First-principles data

Q: What does ωB97M-V//ωB97X-D3(BJ) give for the gas-phase dissociation BrNO⁺ → NBr + O⁺ (remark: not checked against measurements)?
A: The dissociation energy at 0 K is 9.42 eV.

Q: What does ωB97X-D3(BJ) give for the gas-phase insertion GeCl4 + SiF2 → GeCl3SiClF2?
A: The reaction entropy at 298 K and 1 bar is -149.2 J/(mol K) and the zero-point contribution to the reaction enthalpy is 7.5 kJ/mol.

Task: estimate the r2SCAN+rVV10 result for a C atom (in CO; bonded to O, and to 2 Si of the surface) of reacted CO (inserted into a surface Si-Si bond) on Si(100)-2×1 surface saturated with H–Si–Si–OH dimers, all oriented the same way within a row (surface coverage 0.85 nm⁻²) (remark: other products may be lower).
Answer: bond length C-O 1.22 Å, shortest bond length C-Si (to the surface) 1.94 Å, longest bond length C-Si (to the surface) 1.95 Å and height above the adsorbate-free surface's top heavy atom -0.5 Å

Task: estimate the transition-state theory on rev-vdW-DF2//r2SCAN+rVV10 result for the reaction O-H* + TaCl5 → O-TaCl4* + HCl at a full inhibitor layer of (dimethylamino)trimethylsilane (bound by SiMe3(NMe2) + H* → SiC3H9* + C2H7N; 0.7 per nm²) on methylated amorphous SiO2 (a model of SiOCH), with 2.8 Si-CH3 and 1.4 OH per nm² (1.45 nm² cell, gas at 10 Pa) (remark: not checked against measurements; one patch of a glass that a learned potential made; the slab may have a lower form; with estimated vibrations).
Answer: log10 of the net rate per site in s⁻¹, ignoring competing reactions (250 °C) -15.0, log10 of the net rate per site in s⁻¹, ignoring competing reactions (400 °C) -11.9 and log10 of the net rate per site in s⁻¹, ignoring competing reactions (550 °C) -9.8

Task: estimate the rev-vdW-DF2 result for Si(OMe)4 adsorbed on bare Cu(111) (intact molecule, surface coverage 1.14 nm^-2).
Answer: shortest bond from adsorbate O to surface Cu 2.36 Å

Q: What does rev-vdW-DF2//r2SCAN+rVV10 give for the ligand transfer F* + Zn(C2H5)2 → C2H5* + ZnF(C2H5), which hands C2H5 to a top Zn atom (originally bonded to 4 F and 1 O) on fluorinated wurtzite ZnO(10-10) with 11.9 F/nm² (cell area 1.34 nm²) (remark: not checked against measurements; its electronic state is in doubt; the surface is metastable, as it has a lower form)?
A: The adsorption energy before reaction (negative if bound) is -0.55 eV.

Task: estimate the r2SCAN ΔSCF on r2SCAN+rVV10 geometries result for a C atom (in C14H17Ru; bonded to H, 2 C and Ru, and to 2 Ru of the surface) of the adsorbed product of the step Ru(EtCp)2 → C14H17Ru* + H* (Ru(EtCp)2 dissociates at a C-H bond of an ethyl's CH3) on adsorbate-free Ru (0001) facet (surface coverage 0.99 nm⁻²) (remark: not checked against measurements; the product may have lower forms).
Answer: core-level C 1s binding-energy shift (relative to C bonded to H, 2 C and Ru in gaseous Ru(EtCp)2, 1.43, 1.43 and 2.18 Å from its heavy neighbours, after adding the adsorbate-free surface's work function) 0.74 eV, initial-state part of the C 1s shift (relative to C bonded to H, 2 C and Ru in gaseous Ru(EtCp)2, 1.43, 1.43 and 2.18 Å from its heavy neighbours, after adding the adsorbate-free surface's work function) 3.04 eV and final-state (screening) part of the C 1s shift (relative to C bonded to H, 2 C and Ru in gaseous Ru(EtCp)2, 1.43, 1.43 and 2.18 Å from its heavy neighbours, after adding the adsorbate-free surface's work function) -2.30 eV

Task: estimate the HSE06 ΔSCF on r2SCAN+rVV10 geometries result for a surface Al atom (bonded to 3 N, and to F of the adsorbate; 0.1 Å above the adsorbate-free surface's top heavy atom; Al-N 1.84 to 1.91 Å, Al-adsorbate F 1.71 Å; one of 2 alike) beside reacted WF6 (split into F4W (on Al and N) and 2 × F (on Al)) on bare AlN(10-10) (coverage 1.08 per nm²) (remark: its lab check passed, but had no case like this; its calibration, in a metal, may not carry over; other products may be lower).
Answer: core-level Al 2p3/2 binding energy (from the vacuum level of the adsorbate-free surface, calibrated to one measured line) 78.41 eV

Task: estimate the r2SCAN+rVV10//rev-vdW-DF2 result for CH2CNH* on Rh(111) (remark: the same calculation in rev-vdW-DF2 missed its lab check on binding energies; the slab's lower magnetic state isn't used).
Answer: harmonic free energy of adsorption at 10 Pa (200 °C) -1.29 eV, harmonic free energy of adsorption at 10 Pa (300 °C) -1.00 eV and harmonic free energy of adsorption at 10 Pa (400 °C) -0.72 eV

Task: estimate the ωB97X-D3(BJ) result for gaseous Ta(NtBu)(OH)⁻ (doublet, anion of: (tert-butylimido)(hydroxo)tantalum).
Answer: Hirshfeld charge on the Ta atom -0.09 e, Hirshfeld charge on the tert-butylimido ligand -0.60 e, Hirshfeld charge on the hydroxo ligand -0.30 e, Hirshfeld spin population on the Ta atom 1.01, Hirshfeld spin population on the tert-butylimido ligand -0.02 and Hirshfeld spin population on the hydroxo ligand 0.01

Task: estimate the RPBE//rev-vdW-DF2 result for CH2CC(ads) → CH2(ads) + C2(ads) on Mo(111).
Answer: activation barrier from the adsorbed reactant 0.96 eV

Task: estimate the r²SCAN result for a Rh vacancy defect (Vac(Rh)) in RhSi (rhodium silicide) in P213, no. 198 (remark: not checked against measurements).
Answer: migration volume 5.4 Å³, Vineyard attempt frequency 37 THz and magnitude of the saddle's imaginary frequency 2.7 THz